First-principles data

| formula | space group | system | functional | remark | formation enthalpy [eV] |
|---|---|---|---|---|---|
| BaAs2Te2Se6 | P-1 | neutral Se vacancy (next to 2 As), 33-atom cell, from the pure elements | r²SCAN | doubtful: it includes the strain energy of another functional's geometry | 1.09 |
| MgLaSn | P31m | neutral Sn self-interstitial, 27-site supercell, all Δμ = 0 relative to the elemental phases | TM | doubtful: it includes the strain energy of another functional's geometry | 0.81 |
| Ag7Cu2 | C2/m | neutral Ag self-interstitial, supercell size: 36 atoms, chemical potential limit: Cu-rich | HSE06 | doubtful: it includes the strain energy of another functional's geometry | 2.22 |
| LaZnHfAs3 | P2_1/m | neutral La vacancy defect, 24-site supercell, all Δμ = 0 relative to the elemental phases | MACE-MPA-0 (machine-learned potential) | - | 4.70 |
| WMoSeTe3 | Pmm2 | neutral Te vacancy defect (site 3 of 3), 24-site supercell, all Δμ = 0 relative to the elemental phases | rVV10 | - | 2.41 |
| NaLi2Sb | Fm-3m | neutral Sb vacancy, 32-atom cell, from the pure elements | PBEsol+D3(BJ) | doubtful: it includes the strain energy of another functional's geometry | 4.25 |
| Mg8In | I4/mmm | neutral Mg vacancy defect (next to 1 In and 11 Mg), supercell size: 27 atoms, chemical potential limit: Mg-rich | r²SCAN+SOC | doubtful: it includes the strain energy of another functional's geometry | 0.92 |
| Sr2AuIn6 | P-3 | neutral In vacancy defect, 27-site supercell, all Δμ = 0 relative to the elemental phases | PET-OMat-S (machine-learned potential) | - | 0.88 |
| Sn2Si5C2Ge5 | P1 | neutral C vacancy defect (next to 3 Si and 1 Sn), 28-site supercell, all Δμ = 0 relative to the elemental phases | PET-OMAD-S (machine-learned potential) | - | -1.23 |
| filled skutterudite ThFe4P12 | - | neutral P-on-Fe antisite, 34-site supercell, all Δμ = 0 relative to the elemental phases | r²SCAN | - | 5.03 |
| Ba8AgAs5 | I-4 | neutral Ba vacancy defect (site 2 of 2), 28-site supercell, all Δμ = 0 relative to the elemental phases | MACE-MPA-0 (machine-learned potential) | - | 1.61 |
| Ti6CuZn | P4/mmm | neutral interstitial N, 32-site supercell, all Δμ = 0 relative to the elemental phases | BEEF-vdW | doubtful: it includes the strain energy of another functional's geometry | -2.20 |
| Ba2RhNi | R3m | neutral Ni-on-Rh antisite, 28-atom cell, from the pure elements | PBEsol | - | 0.48 |
| MgIn2SnO6 | R3 | neutral Sn vacancy defect, 40-site supercell, all Δμ = 0 relative to the elemental phases | SCAN | doubtful: it includes the strain energy of another functional's geometry | 11.32 |
| NaAgCl6 | P-1 | neutral Na self-interstitial, 32-site supercell, all Δμ = 0 relative to the elemental phases | BEEF-vdW | doubtful: it includes the strain energy of another functional's geometry | -3.31 |
| Hf2InN | R3m | neutral Hf-on-In antisite, 28-atom cell, from the pure elements | PET-OMat-S (machine-learned potential) | - | 0.51 |
| BaCa3Al8 | R3m | neutral Ba-on-Ca antisite (next to 12 Al, 3 Ba and 1 Ca), 48-atom cell, from the pure elements | optB88-vdW | doubtful: it includes the strain energy of another functional's geometry | 0.25 |
| NbNi2Al | P6_3/mmc | neutral Al vacancy defect, 32-site supercell, all Δμ = 0 relative to the elemental phases | HSE06 | doubtful: it includes the strain energy of another functional's geometry | 3.67 |
| GaB2P3 | Cm | neutral P vacancy defect (site 1 of 6), 24-site supercell, all Δμ = 0 relative to the elemental phases | PBEsol | doubtful: the cell, or its vacuum, may be too small for this result | 4.26 |
| In5Ga2P3As4 | Cm | neutral In vacancy defect (site 3 of 5), 42-site supercell, all Δμ = 0 relative to the elemental phases | TM | doubtful: it includes the strain energy of another functional's geometry | 3.61 |
| Y3Zn2Si4 | C2/m | neutral Zn-on-Si antisite (next to 1 Si and 2 Zn), 27-site supercell, all Δμ = 0 relative to the elemental phases | HSE06 | doubtful: it includes the strain energy of another functional's geometry | 0.76 |
| Ti3Hf2C2N3 | Imm2 | neutral C vacancy (next to 2 Hf and 4 Ti), 50-atom cell, from the pure elements | HSE06 | doubtful: it includes the strain energy of another functional's geometry | 1.36 |
| Ti4PdS8 | I-4m2 | neutral Pd-on-Ti antisite, 26-atom cell, from the pure elements | HSE06 | doubtful: it includes the strain energy of another functional's geometry | 3.70 |
| Ti3Cu2O | P4_132 | neutral Ti vacancy defect, 24-site supercell, all Δμ = 0 relative to the elemental phases | HSE06 | doubtful: it includes the strain energy of another functional's geometry | 1.31 |
| K6O2ClBr | Cmmm | neutral interstitial Li, 30-site supercell, all Δμ = 0 relative to the elemental phases | SevenNet-0 (machine-learned potential) | - | -0.21 |
| Ba2Pt4NiGe3 | P-4m2 | neutral Ge vacancy defect (5-fold site), 30-site supercell, all Δμ = 0 relative to the elemental phases | r²SCAN | - | 1.37 |
| ScCrS3 | R-3 | neutral Sc vacancy defect, 30-site supercell, all Δμ = 0 relative to the elemental phases | mBEEF | doubtful: it includes the strain energy of another functional's geometry | 7.63 |
| Ta6W5Al | C2/m | neutral Ta vacancy defect (next to 2 Al, 6 Ta and 6 W), 24-site supercell, all Δμ = 0 relative to the elemental phases | HSE06 | doubtful: it includes the strain energy of another functional's geometry | 4.59 |
| Rb2PbTe2 | Ibam | neutral Rb vacancy, 30-atom cell, from the pure elements | HSE06 | doubtful: it includes the strain energy of another functional's geometry | 2.20 |
| HCrO2 | Cc | neutral O interstitial, 32-atom cell, from the pure elements | r²SCAN+rVV10 | - | 3.15 |
| Mg3Ni4P4 | C2/m | neutral interstitial B, 33-site supercell, all Δμ = 0 relative to the elemental phases | AM05 | doubtful: it includes the strain energy of another functional's geometry | 1.50 |
| TiSn3S7Se | R3m | neutral S self-interstitial, 24-site supercell, all Δμ = 0 relative to the elemental phases | MS2 | doubtful: it includes the strain energy of another functional's geometry | 1.04 |